DFT results

[revPBE] Na4NiPdAs4 [C2/m, #12]: calculated band gap E_g = 0.0 eV
[DFT (LDA)] ScTiH4 [R-3m, #166]: calculated band gap E_g = 0.0 eV
[PBE0@PBE] Cd2HgZnS4 [P3m1, #156]: calculated band gap E_g = 2.3 eV
[PBE0@PBE] Al3AsSb2 [Imm2]: calculated band gap E_g = 2.3 eV
[DFT (LDA)] LaAgOS (lanthanum silver oxysulfide) [P4/nmm, #129]: calculated band gap E_g = 1.2 eV
[BLYP] SbNb2AsO10 [Pm, #6], (001) in-plane biaxial strain of +1.2%: calculated band gap E_g = 0.0 eV
[HSE06@PBE] NaLiTaNbO6 [R3, #146], (11-20) in-plane biaxial strain of +3%: calculated band gap E_g = 4.9 eV
[PBEsol+D3(BJ)] CdPbS2 [P4/mmm], at 4 GPa: calculated band gap E_g = 0.0 eV